ScIn2Al3N6 [Cm], Cd substituting for Al (site 2 of 3), 1 in 9 by PBEsol => substitution energy E<sub>sub</sub> 5.38 eV
Ga2Se2Te [I41md], As substituting for Te, 1 in 6 by HSE06 => substitution energy E<sub>sub</sub> 1.33 eV
Ta<sub>4</sub>W<sub>3</sub> [No. 166], vanadium at the Ta position (next to 5 Ta and 3 W), 1 in 16 by PBEsol => substitution energy E<sub>sub</sub> 0.08 eV
MgAu14Cu [P4/mmm], Ag substituting for Au (site 4 of 5), 1 in 28 by LDA (remark: doubtful: it includes the strain energy of another functional's geometry) => substitution energy E<sub>sub</sub> 0.08 eV
Y<sub>3</sub>ScO<sub>6</sub> [No. 148], Al at the Sc position (site 1 of 2), 1 in 4 by PBEsol => substitution energy E<sub>sub</sub> 1.42 eV
Ta<sub>2</sub>V<sub>2</sub>C<sub>3</sub> [No. 2], Nb at the Ta position, 1 in 10 by PBEsol => substitution energy E<sub>sub</sub> 0.08 eV
Sb<sub>2</sub>S<sub>2</sub>Se [No. 12], As at the S position (3-fold site), 1 in 12 by rVV10 => substitution energy E<sub>sub</sub> 1.26 eV
Pb<sub>7</sub>S<sub>3</sub>SeTe<sub>3</sub> [No. 8], Au at the Pb position (site 4 of 7), 1 in 21 by HSE06 (remark: doubtful: it includes the strain energy of another functional's geometry) => substitution energy E<sub>sub</sub> 2.33 eV
Hf<sub>4</sub>ZnGeC<sub>2</sub> [No. 187], Ta at the Hf position (site 2 of 2), 1 in 16 by r2SCAN+D3(BJ) => substitution energy E<sub>sub</sub> 0.27 eV
rhombohedral BaCN<sub>2</sub>, Ca at the Ba position, 1 in 12 by PBEsol => substitution energy E<sub>sub</sub> -0.05 eV
CuAl<sub>3</sub> [No. 166], Sn at the Al position (site 1 of 4), 1 in 24 by PBEsol => substitution energy E<sub>sub</sub> 0.82 eV
HgTe [No. 216], Se at the Hg position, 1 in 16 by r²SCAN => substitution energy E<sub>sub</sub> 1.51 eV
α-Li<sub>2</sub>O, H at the O position, 1 in 16 by PBEsol => substitution energy E<sub>sub</sub> 7.23 eV
Ir<sub>4</sub>Ni [No. 12], Mn at the Ir position, 1 in 24 by PBEsol => substitution energy E<sub>sub</sub> -0.49 eV
β-K2SO4-type Ba<sub>2</sub>SiO<sub>4</sub>, Fe at the Si position, 1 in 4 by r2SCAN+rVV10 => substitution energy E<sub>sub</sub> 5.95 eV
GdV<sub>4</sub>Mn<sub>3</sub>O<sub>12</sub> [No. 204], Ni at the Mn position, 1 in 6 by PBEsol => substitution energy E<sub>sub</sub> 0.90 eV
Sc<sub>10</sub>Ge<sub>3</sub>Te<sub>3</sub> [No. 157], As at the Ge position, 1 in 9 by PET-OMAD-S (machine-learned potential) => substitution energy E<sub>sub</sub> -0.61 eV
CaGa<sub>4</sub>O<sub>7</sub> [No. 15], Zn at the Ga position (site 2 of 2), 1 in 8 by r2SCAN+rVV10 => substitution energy E<sub>sub</sub> 3.57 eV
Al6Ge5 [R-3c], Ni substituting for Al, 1 in 24 by PBEsol => substitution energy E<sub>sub</sub> 0.48 eV
Nb2O2F3 [C2/c], S substituting for O, 1 in 8 by PBEsol => substitution energy E<sub>sub</sub> 3.46 eV
MgAgBi [No. 129], Ge at the Bi position, 1 in 8 by r²SCAN => substitution energy E<sub>sub</sub> 0.26 eV
Ti<sub>2</sub>In<sub>5</sub> [No. 127], vanadium at the Ti position, 1 in 8 by r²SCAN => substitution energy E<sub>sub</sub> 0.88 eV
Ga2Al3N5 [Imm2], Sn substituting for Al (site 2 of 2), 1 in 15 by optB86b-vdW (remark: doubtful: it includes the strain energy of another functional's geometry) => substitution energy E<sub>sub</sub> 5.19 eV
CaZnSi [No. 194], Cu at the Zn position, 1 in 8 by HSE06 => substitution energy E<sub>sub</sub> 0.14 eV
D019 MoIr<sub>3</sub>, Si at the Ir position, 1 in 18 by r2SCAN+rVV10 => substitution energy E<sub>sub</sub> 0.56 eV
Ti<sub>2</sub>MoGe<sub>6</sub> [No. 21], Ta at the Ti position, 1 in 8 by r²SCAN => substitution energy E<sub>sub</sub> 0.66 eV
InAl4P3Sb2 [R3m], Sn substituting for In, 1 in 4 by optB88-vdW (remark: doubtful: it includes the strain energy of another functional's geometry) => substitution energy E<sub>sub</sub> 1.10 eV
ZrSn<sub>3</sub>S<sub>5</sub>Te<sub>3</sub> [No. 156], Br at the S position (site 1 of 5), 1 in 15 by r2SCAN+D3(BJ) => substitution energy E<sub>sub</sub> -0.30 eV
La5Ge2Te [Fmmm], Sn substituting for Ge (site 2 of 2), 1 in 8 by LDA (remark: doubtful: it includes the strain energy of another functional's geometry) => substitution energy E<sub>sub</sub> 0.26 eV
CaAgAsO4 [I-4], K substituting for Ca, 1 in 4 by r²SCAN => substitution energy E<sub>sub</sub> 3.66 eV
Hf<sub>2</sub>CoGe<sub>2</sub> [No. 65], Ni at the Co position, 1 in 6 by PBEsol => substitution energy E<sub>sub</sub> -0.06 eV
YbHg2 [P6/mmm], La substituting for Yb, 1 in 12 by PET-OMat-S (machine-learned potential) => substitution energy E<sub>sub</sub> -0.24 eV